First-principles data

* Si dangling bond (backed by three C) with added H near the interface of nitrided SiO2 on the polar faces of 4H-SiC, 0.7 Å into the 4H-SiC from interface 1, the Si face, (0001), of 4H-SiC against nitrided SiO2: r2SCAN meta-GGA (remark: one site in one model; shallow levels aren't counted; a lower structure may be missing) stable charge across the gap of 4H-SiC 0.00 e